First-principles data

compound  case  theory  remark  Bader charge of Ti (with the core hole, counting its charge) [e]
clean (101) face of TiO2 in the anatase structure  surface Ti atom (bonded to 5 O, and to I of the adsorbate; 0.8 Å below the adsorbate-free surface's top heavy atom; one of 3 alike) beside intact adsorbed HfI4, at a coverage of 0.86/nm²  r²SCAN on r²SCAN+rVV10 geometries  less sure, as electrons probably drifted into a level that the hole pulls down  1.96